First-principles data

Compound  Symmetry  Case  Functional  Remark  Hf-177 isotropic HFCC [MHz]  Dipolar ¹⁷⁷Hf hyperfine coupling constant T (A∥ = a_iso + 2T) [MHz]
monoclinic HfO2  P21/c  Ta on Hf's site next to Y on Hf's site, charge +1, spin 1/2, about C1 symmetry, nucleus: Hf with 7 O at 2.03 to 2.29 Å, 2.14 Å from the atom with the most spin  r²SCAN on HSE06 geometries  the isotropic part lacks core polarization  -16.6  -0.68